Calculated properties

Ni3Ge/O-terminated diamond(110)
functional: r2SCAN
areal energy density of the interface: 1.76 J m-2

Sn on Ge(111)
functional: r2SCAN
areal energy density of the interface: 0.35 J m-2

TiAl2 on 3C-SiC(001)
functional: r2SCAN
areal energy density of the interface: 2.24 J m-2

ScIn3 on AlAs(110)
functional: r2SCAN
areal energy density of the interface: 0.55 J m-2